First-principles data

Crystal & Space group & System & Theory & Result & experimental value \\
\hline
W3MoO12 & P4 & -2% biaxial strain in the (100) plane & DFT (PBEsol) & lowest zone-center optical phonon frequency (negative if imaginary) -207.9 cm⁻¹ & - \\
O$_6$Sc$_2$SrZr & R32 & - & SevenNet-0 (machine-learned potential) & lowest zone-center optical phonon frequency (negative if imaginary) -242.8 cm⁻¹ & - \\
ordered Cd$_{0.5}$Zn$_{0.5}$Se & R3m & +4.5% biaxial strain in the (0001) plane, other dimensions held & DFT (PBEsol) & lowest zone-center optical phonon frequency (negative if imaginary) 45.93 cm⁻¹ & - \\
AlB2-type YB2 & P6/mmm & -3% uniaxial strain along [11-20], other dimensions held & PET-MAD-S 1.6 (machine-learned potential) & lowest zone-center optical phonon frequency (negative if imaginary) 325.7 cm⁻¹ & - \\
AlGa$_2$InO$_6$ & R3 & - & DFT (r2SCAN) & lowest zone-center optical phonon frequency (negative if imaginary) 153.6 cm⁻¹ & - \\
ordered Sn$_{0.5}$Si$_{0.5}$C & P3m1 & - & DFT (PBEsol) & lowest zone-center optical phonon frequency (negative if imaginary) 165.0 cm⁻¹; average high-frequency dielectric constant 8.303; zero-frequency electronic refractive index (directional average) 2.882; linear birefringence (e-ray index minus o-ray index) 0.150 & - \\
InGaAsSb & R3m & - & DFT (PBEsol) & lowest zone-center optical phonon frequency (negative if imaginary) 41.60 cm⁻¹ & - \\
HfMoO$_6$Ti & Imm2 & - & MACE-MPA-0 (machine-learned potential) & lowest zone-center optical phonon frequency (negative if imaginary) -104.6 cm⁻¹ & - \\
BP & Fmm2 & - & rVV10 & lowest zone-center optical phonon frequency (negative if imaginary) 270.5 cm⁻¹ & - \\
ordered GeS$_{0.5}$Se$_{0.5}$ & R$\bar{3}$m & - & DFT (PBE) & lowest zone-center optical phonon frequency (negative if imaginary) -107.8 cm⁻¹ & - \\
MoSSe & P$\bar{3}$m1 & -4.5% biaxial strain in the (0001) plane & rev-vdW-DF2 & lowest zone-center optical phonon frequency (negative if imaginary) 24.97 cm⁻¹ & - \\
Hg$_4$SSe$_2$Te & P3m1 & - & DFT (PBE) & lowest zone-center optical phonon frequency (negative if imaginary) 18.29 cm⁻¹ & - \\
wurtzite magnesia & - & +2.4% uniaxial strain along [0001], other dimensions held & DFT (PBEsol) & lowest zone-center optical phonon frequency (negative if imaginary) 182.2 cm⁻¹ & - \\
omega-phase titanium & - & +2% biaxial strain in the (10-10) plane & PET-OMAD-S (machine-learned potential) & lowest zone-center optical phonon frequency (negative if imaginary) 95.41 cm⁻¹ & - \\
TiHfO4 & Pnc2 & - & DFT (PBEsol) & lowest zone-center optical phonon frequency (negative if imaginary) 109.3 cm⁻¹; average high-frequency dielectric constant 5.810; zero-frequency electronic refractive index (directional average) 2.410 & TiHfO4 (orthorhombic, Pbcn): refractive index = 2.08 (film, at 550 nm, as deposited, XPS Hf:Ti 0.48:0.52) \\
wurtzite cadmium telluride & P6$_3$mc & at 0.5 GPa & DFT (PBE) & lowest zone-center optical phonon frequency (negative if imaginary) 27.64 cm⁻¹ & - \\